We ran optB86b-vdW on r2SCAN geometries on Ni_Si in IrSi in Pnma, no. 62 and found that its magnetic moment on the Ni atom is 0 μB.